formula & space group & system & method & remark & result \\
\hline
tin interstitial in amorphous ZrO$_2$ & - & charge +4, mean over cells' lowest sites & DFT-r2SCAN & a learned potential made the glass & Bader effective charge of Sn, positive for electron loss 2.56 e; spin moment of the whole cell (N↑ − N↓) 0.0 μB \\
tin interstitial in amorphous Ta$_2$O$_5$ & - & charge +2, mean over cells & DFT-r2SCAN & a learned potential made the glass & QTAIM charge of Sn at the transition state of migration 1.49 e; N↑ − N↓ at the saddle point of migration 0.0 μB; minimum Sn–neighbour separation at the saddle point of the migration path 2.04 Å; strain energy of the glass at the transition state of migration 3.37 eV \\
Mo3Al & Pm-3n & Sn on Al's site & DFT-r2SCAN & - & QTAIM atomic charge q(Sn) -0.34 e; local magnetic moment on Sn 0 μB; defect relaxation volume 5.9 Å^3; nearest Sn–Mo separation 2.82 Å \\
bare GaAs(110) surface & - & Sn atom (bonded to 3 N, and to As of the surface) of intact adsorbed Sn(NMe2)4, coverage 0.74 per nm² & r2SCAN on r2SCAN+rVV10 geometries & partly dissociated, with a bond stretched by over 18% & Bader charge on Sn in the ground state 1.79 e; Bader charge of Sn with the core hole (hole charge included) 1.86 e; adsorbate Bader electron gain in the core-hole state (overstates charge transfer) 0.49 \\
substitutional tin on an zirconium site in a-Zr$_{41}$Si$_{11}$N$_{48}$ & - & mean over sites & DFT-r2SCAN & a learned potential made the glass & Bader effective charge of Sn, positive for electron loss 1.19 e; Sn Bader volume 17.6 Å^3; magnetic moment of Sn 0 μB; shortest interatomic distance from Sn 2.22 Å \\
hexagonal titanium silicon carbide & #194 & Sn hopping between interstitial positions & DFT-r2SCAN & - & tin Bader net charge in the minimum-energy state -0.72 e; magnetic moment of Sn in the lowest-energy state 0 μB; relaxation volume Ω$_{rel}$ of the lowest-energy state 16.9 Å^3; shortest Sn–Ti interatomic distance in the most stable configuration 2.76 Å; shortest Sn–Si interatomic distance in the most stable configuration 3.05 Å \\
cubic rhodium metal & #225 & cleavage fracture on a (111) plane decorated with Sn_Rh substitutional defects, 4.0 Sn per nm² or 1 per 4 primitive cells of the plane, neutral cell, cut between atomic planes 2.19 Å apart, with Sn in the crystal before cleaving & DFT-r2SCAN & - & QTAIM atomic charge q(Sn) 0.97 e; nearest Sn–Rh separation 2.687 Å; elongation along the sheet normal 0.14 Å \\
cubic AlOs & #221 & Sn diffusion by exchange with a vacancy, on Os's site, paired with a vacancy of Os & DFT-r2SCAN & - & q$_{Bader}$(Sn) at the transition state -0.34 e; Sn magnetic moment at the saddle point 0 μB; transition-state relaxation volume 10.6 Å^3; shortest Sn-Al interatomic distance at the saddle point 2.75 Å; shortest Sn-Os interatomic distance at the saddle point 2.88 Å \\
alpha-tin monoxide & #129 & defect pair of a vacant O site and substitutional Na on the Sn site (Va$_{\mathrm{O}}$–Na$_{\mathrm{Sn}}$), charge +1, atom: Sn with 3 O at 2.13 to 2.14 Å, 2.4 Å from the defect & DFT-r2SCAN & - & ground-state Bader charge of Sn 1.25 e; Bader charge difference Δq of Sn (defective minus pristine crystal) -0.07 e \\
tetragonal Ta$_4$N$_3$ & #139 & Sn interstitial (Sn$_{\mathrm{i}}$), vacancy-ordered rock-salt structure & DFT-r2SCAN & - & QTAIM atomic charge q(Sn) -0.70 e; local magnetic moment on Sn 0 μB; defect relaxation volume 22.6 Å^3; nearest Sn–Ta separation 2.49 Å; nearest Sn–N separation 3.01 Å \\
hexagonal niobium disilicide & #180 & Sn diffusion by exchange with a vacancy, on Si's site, paired with a vacancy of Si & DFT-r2SCAN & - & tin Bader net charge in the minimum-energy state -0.11 e; magnetic moment of Sn in the lowest-energy state 0 μB; relaxation volume Ω$_{rel}$ of the lowest-energy state 7.5 Å^3; shortest Sn–Nb interatomic distance in the most stable configuration 2.67 Å; shortest Sn–Si interatomic distance in the most stable configuration 2.71 Å \\
Sn_i in a-SiOCN:H (11% H) & - & charge +1, mean over cells' lowest sites & DFT-r2SCAN & the glass is a bond-switching model & Bader effective charge of Sn, positive for electron loss 0.91 e; spin moment of the whole cell (N↑ − N↓) 1 μB \\
Mo2C & Pbcn & Sn migration by the vacancy mechanism, on Mo's site, paired with a vacancy of Mo, axes a < c < b & DFT-r2SCAN & - & q$_{Bader}$(Sn) at the transition state 0.68 e; Sn magnetic moment at the saddle point 0.01 μB; transition-state relaxation volume 2.1 Å^3; shortest Sn-C interatomic distance at the saddle point 2.24 Å; shortest Sn-Mo interatomic distance at the saddle point 2.65 Å \\